| crystal | space group | system | theory | average N–Ge bond length over 3 bonds to the defect N [Å] |
|---|---|---|---|---|
| rutile GeO2 | P42/mnm | N on O's site next to a vacancy of O, charge -1, C1 symmetry | HSE06 at r2SCAN's lattice | 1.827 |